Computed values

At the r²SCAN+rVV10 level, amorphous As30Ge17Te44S9 (remark: a learned potential made the glass) shows a gravimetric density of 5.001 g/cm³, a modulus of elasticity of 21.7 GPa, a ⟨CN⟩ of 2.68, an avg. bond length of 2.563 Å and a formation energy per atom of 0.0388 eV per atom.
According to r²SCAN+rVV10, glassy Si-Ca-P-O (cation ratio Si:Ca:P = 51:31:18) (remark: a learned potential made the glass) has a gravimetric density of 2.586 g/cm³, a modulus of elasticity of 57.3 GPa, an average cation CN of 4.66, an avg. bond length of 1.913 Å and a formation energy per atom of -3.00 eV per atom.
According to r²SCAN+rVV10, amorphous Zr50La38Si12 oxide (remark: a learned potential made the glass) has a gravimetric density of 5.491 g/cm³, a modulus of elasticity of 110 GPa, an average cation CN of 6.40, an avg. bond length of 2.260 Å and a formation energy per atom of -3.64 eV per atom.
At the r²SCAN+rVV10 level, amorphous Hf58Sr23Si19 oxide (remark: a learned potential made the glass) shows a gravimetric density of 6.914 g/cm³, a modulus of elasticity of 103 GPa, an average cation CN of 5.99, an avg. bond length of 2.180 Å and a formation energy per atom of -3.52 eV per atom.
According to r²SCAN+rVV10, glassy Si27.4Al10.5Ca2.4O32.8N26.8 (remark: a learned potential made the glass) has a gravimetric density of 2.866 g/cm³, a modulus of elasticity of 155 GPa, an average cation CN of 4.11, an avg. bond length of 1.785 Å and a formation energy per atom of -2.14 eV per atom.
According to r²SCAN+rVV10, amorphous Sn44Al35In21 oxide (remark: a learned potential made the glass) has a gravimetric density of 5.606 g/cm³, a modulus of elasticity of 130 GPa, an average cation CN of 5.39, an avg. bond length of 2.013 Å and a formation energy per atom of -2.22 eV per atom.
At the r2SCAN level, melt-quenched amorphous cobalt-niobium-phosphorus (68 at.% Co, 16 at.% Nb and 16 at.% P) (remark: a learned potential made the glass) shows a gravimetric density of 8.356 g/cm³, a ⟨CN⟩ of 12.2, an avg. bond length of 2.563 Å and a formation energy per atom of -0.153 eV per atom.
At the r²SCAN+rVV10 level, glassy Si-Ti-Al-B-O (cation ratio Si:Ti:Al:B = 51:22:21:6) (remark: a learned potential made the glass) shows a gravimetric density of 2.644 g/cm³, a modulus of elasticity of 72.3 GPa, an average cation CN of 4.13, an avg. bond length of 1.695 Å and a formation energy per atom of -3.03 eV per atom.